Simulation summary

Task: estimate the r2SCAN result for a neutral nickel vacancy (VNi) in tetragonal Al₂Cu₂NiRhHf₂ [P4̄m2] (32-atom supercell, elemental reference states).
Answer: E_f 1.71 eV

Task: estimate the OFR2 result for a neutral Se vacancy (site 5 of 6) in RaGa2SiSe6 [P1] (30-atom cell, from the pure elements) (remark: doubtful: it includes the strain energy of another functional's geometry).
Answer: E_f 2.05 eV

Task: estimate the r2SCAN+D4 result for a neutral copper vacancy (VCu) (6-fold site) in monoclinic Zn₂Cu₇Ca₃ [C2/m] (36-atom supercell, elemental reference states) (remark: doubtful: it includes the strain energy of another functional's geometry).
Answer: E_f 1.18 eV

Task: estimate the vdW-DF2 result for a neutral chromium antisite on the tellurium site (Cr_Te) (next to 2 Cr and 1 V) in rhombohedral VCr₃InTe₈ [R3m] (26-atom supercell, elemental reference states) (remark: doubtful: it includes the strain energy of another functional's geometry).
Answer: E_f 3.66 eV

Q: What does r2SCAN give for a neutral phosphorus vacancy (VP) (site 2 of 3) in tetragonal ordered In₀.₂Al₀.₈P [I4̄m2] (50-atom supercell, elemental reference states)?
A: The E_f is 4.74 eV.

Q: What does r2SCAN+rVV10 give for a neutral fluorine vacancy (VF) in cubic NbFeF₆ [Fm3̄m] (32-atom supercell, elemental reference states)?
A: The E_f is 5.48 eV.

Task: estimate the HSE06 result for a neutral aluminum antisite on the gallium site (AlGa) in tetragonal AlGa₂ZnBa [I4̄m2] (25-atom supercell, elemental reference states) (remark: doubtful: it includes the strain energy of another functional's geometry).
Answer: E_f 0.36 eV

Q: What does PBEsol give for a neutral B vacancy in ZnB2CrO6 [R-3] (40-atom cell, from the pure elements)?
A: The E_f is 5.11 eV.